Task: estimate the rev-vdW-DF2 result for an atomic H adsorbate on the Si termination of NiSi<sub>2</sub>(111) after preadsorption of PF<sub>3</sub> to a surface density of 1.7 per nm² (1.15 nm² of surface per periodic cell) (remark: an adsorbed state may be short-lived).
Answer: shortest bond from adsorbate H to surface Si 1.51 Å